Simulation summary

RbCdAs [P63/mmc]; r2SCAN meta-GGA; bulk modulus B 29 GPa
Ac2FeGaO6 [R32], ion: O, by: vacancy, directions: 1; a search for hops corrected in HSE06 (with a learned potential, which alone relaxed some or all structures) (remark: here with no correction for the supercell's size); O vacancy migration barrier along the lowest-energy path (HSE06) 0.38 eV
Hg8AlSbSi2Te16 [P-4], (101) surface plane; r²SCAN+rVV10; surface energy σ 0.39 J m-2
BaRuO4 [I4_1/a]; r2SCAN meta-GGA; weighted surface energy γ̄ (Wulff shape) 0.46 J m-2; dominant facet family's share of the equilibrium crystal shape (ECS) area 39 %; ECS flatness 1.16; elongation ratio of the Wulff shape 1; Wulff shape sphericity Ψ 0.93; formation energy at a particle size of 5 nm -1.743 eV atom⁻¹
1T-ZrTe2 [P-3m1]; r²SCAN+D4; D_calc 6.08 g/cm³; energy above the convex hull of competing phases -78 meV/atom; DOS at EF 0.17 per eV per atom [expt.: density 6.38 g/cm³]
KLiCdTe2 [Cmc21]; r²SCAN+rVV10; D_calc 4.49 g/cm³; energy above the convex hull of competing phases 30 meV/atom; crystal binding energy relative to isolated atoms 2.74 eV atom⁻¹
ordered In0.5Al0.5BO3 [R32]; r2SCAN meta-GGA; total magnetic moment per atom 0.00 μ_B/atom
KLaMgWO6 [Pc]; r2SCAN meta-GGA; volume 12.4 Å^3/atom
Hg2SnSe4 [I-4]; r²SCAN+rVV10; formation energy from the elements -0.32 eV atom⁻¹
Na4RuIr3Ge4 [Pm]; r2SCAN meta-GGA; total magnetic moment per atom 0.00 μ_B/atom
Pr5InAs4 [Cmcm], (010) surface plane; r2SCAN meta-GGA; molecular H2 adsorption energy (DFT, r2SCAN) -0.10 eV
Cu24Al7Sb [Imm2], isolated Sb solute atom; r2SCAN meta-GGA; dissolution energy of the dopant 0.79 eV; dopant solution enthalpy ΔH_sol at the solid solubility limit 0.79 eV; dopant relaxation volume 9.3 Å³; binding energy E_bind between a dopant atom and a vacancy 0.40 eV
Ba24Ir(BO3)8P7 [P-3m1]; DD-r²SCANH with spin-orbit coupling; calculated energy gap 2.41 eV
SrCu2SiSe4 [P2_12_12]; r²SCANh; volume 23.4 Å^3/atom
Zr4Mn3Fe3Co2 [P-6m2]; r2SCAN meta-GGA; calculated energy gap 0.00 eV
Cd2TeS [R3m]; r²SCAN+rVV10; volume 29.6 Å^3/atom